Calculated properties

When a (130)-oriented SrW4C4 surface [I4/m, #87] is calculated with DFT (r2SCAN), the work function is 3.65 eV.
When the (10-10) surface of ThIrSn [P-62m] is calculated with DFT (LDA), the work function is 3.33 eV.